DFT results

formula, system, method, bond length C-S (at the defect) [Å]
α-quartz silica, "S atom occupying an O lattice site complexed with a C atom occupying an O lattice site, C1 geometry, q = 0", RPBE at r²SCAN's lattice, 1.779